Computed values

PdAl3 (Cmcm) / DFT (r2SCAN) / density: 4.63 g/cc / energy above the convex hull of competing phases: 23 meV/atom / E_coh per atom: 4.20 eV/atom / density of states at the Fermi level: 0.26 per eV per atom; vs measured: PdAl3 (phase not stated): density 4.583 g/cm³ (X-ray)
BaPd₂Ag (R3̄m) / DFT (r2SCAN) / density: 8.92 g/cc / energy above the convex hull of competing phases: 3 meV/atom / E_coh per atom: 3.76 eV/atom / density of states at the Fermi level: 0.30 per eV per atom
Tl(AsF₆)F₂ (P1) / r2SCAN+rVV10 / density: 4.47 g/cc / energy above the convex hull of competing phases: 19 meV/atom / E_coh per atom: 3.41 eV/atom
CsYZn₂Se₄ (C2/m) / r2SCAN+rVV10 / density: 4.69 g/cc / energy above the convex hull of competing phases: 65 meV/atom / E_coh per atom: 3.80 eV/atom
La2ThGe2 (P4/mbm) / DFT (r2SCAN) / density: 7.59 g/cc / energy above the convex hull of competing phases: 57 meV/atom / E_coh per atom: 5.13 eV/atom / density of states at the Fermi level: 0.37 per eV per atom
CsPa₂As₃ (P3̄m1) / DFT (PBE) / density: 7.56 g/cc / energy above the convex hull of competing phases: 17 meV/atom / E_coh per atom: 4.78 eV/atom / density of states at the Fermi level: 1.11 per eV per atom
Ca₄SnSe₅ (I4) / DFT (r2SCAN) / density: 4.20 g/cc / energy above the convex hull of competing phases: 24 meV/atom / E_coh per atom: 4.35 eV/atom
CaPtH₆ (R3̄m) / DFT (r2SCAN) / density: 5.38 g/cc / E_coh per atom: 3.18 eV/atom